Computed values

According to optPBE-vdW, the (110) surface of Ag7Cu3 (space group P4mm) (4.0 Å film) has a N(E) within ~0.2 eV of EF of 0.327 states/eV per atom.
According to r2SCAN, a slab model of the (100) surface of Ga2V3 (with a thickness of about 10 Å) has an electron work function of 4.43 eV.
According to PBEsol, the (001) surface of MgSe3Y2 (space group I4/mmm) (t_film = 8.6 Å) has a γ_surf of 0.87 J/m^2.
At the MACE-MPA-0 (machine-learned potential) level, CGaMnTi (space group P63mc) shows a volume per atom of 12.3 Å³ per atom.
According to LDA, Co substituting for Ga in GaS (space group R-3m) (1 in 14) has a net spin magnetisation per cell of 2 μ_B and a highest spin moment of any atom of 1.667 μ_B.
According to r2SCAN+SOC, a neutral Cu-on-Sn antisite (site 2 of 2) in Au4CuSn3 (space group P-6m2) (32-atom cell) has a N(E) within ~0.4 eV of EF of 0.395 states/eV per atom.
At the rev-vdW-DF2 level, Ge_S in 2H-tungsten disulfide (space group P63/mmc) (1/16 substitution) (remark: doubtful: it includes the strain energy of another functional's geometry) shows a substitution energy of 3.60 eV.
According to DD-RSH-CAM, As_N (next to 4 Al) in ordered Sc0.25Al0.75N (space group Amm2) (1/32 substitution) has a calculated widest band gap in the vicinity of the Fermi level of 3.743 eV and a calculated E_gap (HOMO-LUMO) of 3.743 eV.
At the HSE06 level, a neutral Ta vacancy in ZrTa2 (space group Fd-3m) (24-atom cell, Ta-rich) (remark: doubtful: it includes the strain energy of another functional's geometry) shows an E_f of 1.08 eV.
At the PBEsol+DMFT level, Rh5Ru7 (space group P3m1) shows a max. long-lived d moment (PM state) of 0.137 μ_B and a max. d-shell μ_inst of 1.613 μ_B.
At the rev-vdW-DF2 level, N_i (q = 0) in HfN4Ti5V2 (space group Pm) (36 atoms per supercell, pure elements as reference) (remark: doubtful: it includes the strain energy of another functional's geometry) shows an E_f of -3.04 eV.
At the PBEsol level, a neutral Ti vacancy in TiBiAl2O6 (space group R3) (40-atom cell) shows a N(E) within ~0.4 eV of EF of 0.000 states/eV per atom, a net spin magnetisation per cell of 0.000 μ_B and a highest spin moment of any atom of 0.000 μ_B.